GGA-PBEsol gives ordered Sr0.5Ca0.5O (space group P4/mmm) (P = 8 GPa) (remark: without LO-TO splitting) a highest-frequency Γ mode without LO–TO splitting of 412 1/cm. HSE06 predicts that InZr8 (space group I4/mmm) has a V/N of 23.1 Å³/atom.